First-principles data

Crystal  Space group  Theory  Bulk modulus [GPa]
Co$_4$AlB$_4$  Immm, #71  r2SCAN  251
CaAl$_2$O$_4$  Fd-3m, #227  r2SCAN  178